Calculations on the (101) face of Zn3HfMg2 (P4/mmm, No. 123) (12.0-Å-thick slab) with r2SCAN yield a surface formation energy of 1.4 J/m^2.

With PBEsol, we obtain for the neutral Rb vacancy in RbCl2 (I4/mmm, No. 139) (30-atom host supercell, Rb-rich regime) a formation enthalpy of 5.0 eV.

With optB86b-vdW, we obtain for Sn substituting for As in BiAsSe (Pnma) (1 in 8) a DOS within ~0.4 eV of EF of 0.196 states/eV per atom.

With DD-r²SCANH, we obtain for the neutral Th vacancy in Ta2ThO7 (P-1, No. 2) (40-atom supercell) a theoretical energy gap between occupied and unoccupied states of 2.423 eV, a total spin moment per cell of 2 μ_B and a highest spin moment of any atom of 0.745 μ_B.

Calculations on the (010) face of AlSc2Y3N6 (C2/m, No. 12) (14.7-Å-thick slab) with r²SCAN+rVV10 yield an EA of 2.3 eV.

With LDA, we obtain for the (0001) face of Co2Fe2Ge (R-3m, No. 166) (4.1-Å-thick slab) a magnetic moment per atom of 1.6 μ_B/atom.

With PBEsol, we obtain for BaSrY2O5 (Cm) a K0 of 111 GPa.

With r2SCAN, we obtain for ZnHgSSe (Cm, No. 8) a harmonic average of the effective mass of holes over crystal directions of 0.197 m_e.

With PBEsol, we obtain for the (101) face of In4Mg4Ba5 (C2/m, No. 12) (9.4-Å-thick slab) (remark: doubtful: the cells may differ in a second way, such as a distortion that only some of them made, so their differences needn't come from the stated change) a surface formation energy of 0.5 J/m^2.

With OFR2, we obtain for In2PtSc (Cmcm, No. 63) a DOS within ~0.2 eV of EF of 0.435 states/eV per atom.

Calculations on In3Cu (P2_1/m, No. 11) with HSEsol yield a DOS within ~0.2 eV of EF of 0.320 states/eV per atom.

With PBEsol, we obtain for the (101) surface of Au2Zn2In (I4/mmm) (10.7 Å film) a DOS within ~0.2 eV of EF of 0.280 states/eV per atom.

Calculations on the (10-10) face of CrZrGe (P-62m, No. 189) (17.5-Å-thick slab) with PBEsol yield a DOS within ~0.2 eV of EF of 0.621 states/eV per atom, a spin polarization near the Fermi level of 7.90 % and a highest spin moment of any atom of 2.461 μ_B.

Calculations on a neutral Ir-on-Te antisite in Zr6IrTe2 (P31m) (27-atom cell) with HSE12s yield a DOS within ~0.4 eV of EF of 0.621 states/eV per atom.

Calculations on the neutral Co vacancy in Co2GdSi2 (I4/mmm, No. 139) (40-atom supercell) with r2SCAN yield a DOS within ~0.4 eV of EF of 0.495 states/eV per atom, a total spin moment per cell of 0.000 μ_B and a highest spin moment of any atom of 7.166 μ_B.

Calculations on the (10-10) face of In3PdCa3Ge2 (P-62m, No. 189) (18.9-Å-thick slab) with PBEsol yield a theoretical VBM–CBM gap of 0.0 eV.

With r2SCAN, we obtain for AgIBr2 (C2/m, No. 12) an electron effective mass m* of 0.41 m_e.

With r²SCAN+rVV10, we obtain for the (110) face of CrMo4 (I4/m, No. 87) (4.9-Å-thick slab) a surface formation energy of 3.7 J/m^2.

With PBEsol, we obtain for the (11-20) surface of SrPuO4 (R-3m) (7.8 Å film) a surface formation energy of 0.7 J/m^2.

Calculations on a neutral Cu-on-Ga antisite defect in GaCuMg4 (C2/c, No. 15) (24-atom supercell) with r2SCAN yield a DOS within ~0.4 eV of EF of 0.352 states/eV per atom.

Calculations on the (010) face of Zn6TiZr5 (Cmmm, No. 65) (6.9-Å-thick slab) with PBEsol yield a theoretical VBM–CBM gap of 0.0 eV.

Calculations on Ru2B3 (P6_3/mmc, No. 194) with HISS+SOC yield a DOS within ~0.4 eV of EF of 0.148 states/eV per atom.

With r2SCAN, we obtain for a neutral Zn-on-Hg antisite defect (next to 3 Se and 1 Te) in Zn4Hg2SeTe5 (P3m1, No. 156) (48-atom supercell) a theoretical widest gap in the density of states around EF of 0.215 eV and a theoretical energy gap between occupied and unoccupied states of 0.215 eV.

With r2SCAN, we obtain for the neutral N vacancy (next to 2 Hf and 4 Zr) in NbZr5Hf2N8 (P2/m, No. 10) (32-atom cell, chemical potentials of the pure elements) (remark: doubtful) a formation enthalpy of 3.6 eV.